Simulation summary

An O atom (bonded to 2 Ga and 1 Zn; 3.14 Å from the defect) at an O vacancy (charge 0; the missing O was bonded to 1 In, 1 Ga and 1 Zn; nearest metals In at 1.5 Å, Zn at 1.7 Å, Ga at 2.7 Å, Zn at 2.9 Å and Zn at 3.5 Å) in low-density a-InGaZnO4 (ρ = 4.75 g/cm³) was studied in r2SCAN meta-GGA (remark: such values missed their lab check; a learned potential made the glass; includes a lasting rearrangement of the glass), where its quadrupole coupling C_Q of ¹⁷O equals 4.64 MHz and its field-gradient asymmetry η equals 0.44.
Within LAK on r2SCAN geometries, an In atom (bonded to 5 O at 2.02 to 2.29 Å) in am-In2O3 (quenched structure 3, no defects) (remark: such values missed their lab check, which had only other elements; a learned potential made the glass) is found to have a quadrupole coupling C_Q of ¹¹⁵In of 303 MHz.
Within LAK on r2SCAN geometries, an O atom (bonded to 2 In and 2 Ga; 3.46 Å from the defect) at interstitial H (charge +1; as a hydroxyl; nearest metals In at 2.5 Å, In at 2.7 Å, In at 2.7 Å, In at 2.9 Å and Ga at 2.9 Å) in amorphous InGaZnO_x (In/Ga/Zn molar ratio 3/2/1) (remark: such values missed their lab check; a learned potential made the glass) is found to have a quadrupole coupling C_Q of ¹⁷O of 3.75 MHz.
A Ga atom (bonded to 5 O at 1.89 to 2.03 Å) in amorphous InGaZnO_x (In/Ga/Zn molar ratio 4/2/3) (quenched structure 3, no defects) was studied in r2SCAN meta-GGA (remark: such values missed their lab check; a learned potential made the glass), where its quadrupole coupling C_Q of ⁷¹Ga equals 13.4 MHz and its field-gradient asymmetry η equals 0.54.
Within ωB97M-V//ωB97X-D3(BJ), dissociative ionization of gas-phase SiHCl2Br by electron impact to give SiCl2Br⁺ + H + 2e⁻ (remark: not checked against measurements) is found to have a thermochemical threshold energy at 0 K of 11.54 eV.
A substitutional Rh impurity at the Sn site in tetragonal rutile tin dioxide (charge -1, atom: O with 2 Sn at 2.03 to 2.04 Å and 1 Rh at 2.05 Å, 2.1 Å from the defect) was studied in HSE06 ΔSCF on r2SCAN geometries (remark: such values missed their lab check), where its core-level O 1s binding-energy shift (relative to the perfect crystal) equals -0.73 eV.
Within DD-PBE0 on HSE06 geometries, a substitutional P impurity at the Si site in sinoite (disilicon dinitride oxide) (charge -2, spin 1/2, about C1 symmetry, nucleus: Si with 1 O at 1.63 Å and 3 N at 1.72 to 1.76 Å, 3.13 Å from the atom with the most spin) (remark: this charge is never the stable one; the isotropic part lacks core polarization) is found to have an isotropic ²⁹Si hyperfine coupling a of -11.2 MHz and an axial ²⁹Si hyperfine coupling b (A∥ = a + 2b) of -1.42 MHz.
an isolated neutral F–As atom pair (head-on impact, CM-frame energies, lowest electronic state obtained) was studied in scalar-relativistic r2SCAN (remark: not checked against measurements), where its distance of closest approach (at 1000 eV) equals 0.4192 Å and its distance of closest approach (at 3000 eV) equals 0.2735 Å.
A substitutional N impurity at the O site in ferroelectric lithium niobate (chemical potentials referenced to the elemental phases) was studied in HSE06 hybrid DFT (remark: an unsure finite-size correction; not checked against measurements), where its formation energy with Fermi level at valence band top (charge +5) equals -6.45 eV.
Within TASK on r2SCAN geometries, R3m InGaZnO4 with 11.1% of the Zn atoms replaced by Al (1.4×10²¹ cm⁻³) (host crystal with unmixed Ga and Zn layers at its undoped r2SCAN lattice constants, regularly spaced neutral dopants, without spin-orbit effects) (remark: not checked against measurements) is found to have a shift of the valence band edge on doping (aligned at the host's cores) of -0.154 eV, a spectral weight kept by the valence band edge of 78 %, a share of the valence band edge on Al of 0.1 %, a shift of the conduction band edge on doping (aligned at the host's cores) of -0.082 eV, a spectral weight kept by the conduction band edge of 100 % and a share of the conduction band edge on Al of 0.6 %.
Within ωB97M(2)//PBE0-D3(BJ), the gas-phase reaction Fe(CO)4(PH3) → Fe(CO)3(PH3) + CO (remark: this method missed its lab check; far from the other functionals; a ground state's spin is unsure) is found to have a bond dissociation enthalpy at 298 K of 272.9 kJ/mol.
A Zn atom (neighbours O at 1.99, 1.99, 2.00 and 2.05 Å; H at 1.96 Å; nearest metal Ga at 2.77 Å; 1.96 Å from the defect) at an O vacancy holding two H (charge +1; as two H on metals; the missing O was bonded to 4 Zn; nearest metals Zn at 1.8 Å, Zn at 1.9 Å, Zn at 1.9 Å, Zn at 2.1 Å and Ga at 3.5 Å) in amorphous InGaZnO_x (In/Ga/Zn molar ratio 5/1/6) was studied in HSE06 on r2SCAN geometries (remark: a learned potential made the glass; the structure isn't a minimum in HSE06; this form is never the stable one in HSE06), where its net s spin on the atom (in its PAW sphere) equals -0.002 electrons, its net p spin on the atom (in its PAW sphere) equals 0.003 electrons and its net d spin on the atom (in its PAW sphere) equals 0.017 electrons.
Within ωB97M-V with measured sublimation enthalpies, the reaction Rh(CH2CHCHCH2)Cp(g) + 9 NH3(g) → Rh(s) + 9 HCN(g) + 29/2 H2(g) (remark: this method missed its lab check) is found to have a reaction enthalpy at 298 K of 14.77 eV.
Y2Ni3Si5 in Ibam (r2SCAN-relaxed structure, c < a < b) was studied in DFT (PBEsol), where its ballistic conductance per area (across the (111) plane) equals 0.325 ×10¹⁵ S/m².
The reaction O-Zr(C5H5)(NMe2)2* → O-Zr(C5H5)(NMeCH2)* + HNMe2 (hydrogen transfer between ligands; following O-H* + ZrCp(NMe2)3 → O-Zr(C5H5)(NMe2)2* + HNMe2; the grafted Zr is bonded to two O of the surface) on hydroxylated monoclinic ZrO2(-111), with 4.5 bridging OH per nm² (1.33 nm² cell) was studied in transition-state theory on r2SCAN+rVV10 (remark: not checked against measurements; the products lie above the transition state), where its log10 of the rate constant of crossing the barrier in s⁻¹ (100 °C) equals -13.3, its log10 of the rate constant of crossing the barrier in s⁻¹ (200 °C) equals -7.8, its log10 of the rate constant of crossing the barrier in s⁻¹ (300 °C) equals -4.1 and its log10 of the rate constant of crossing the barrier in s⁻¹ (400 °C) equals -1.6.
A Si atom (bonded to 3 H and C) of gaseous methylsilane (SiH3Me) (free gas-phase molecule) was studied in RPBE ΔSCF on r2SCAN+rVV10 geometries, where its core-level Si 2p3/2 binding energy (from the vacuum level, calibrated to one measured line) equals 106.63 eV and its core-level Si 2p3/2 binding-energy shift (relative to Si bonded to 4 H in gaseous SiH4) equals -0.47 eV.